We ran DFT (r2SCAN) on BaPtBi [P$\bar{6}$m2] and found that its calculated bandgap energy is 0.00 eV.
We ran DFT (r2SCAN) on ZrOSe [P4/nmm] and found that its calculated bandgap energy is 1.01 eV.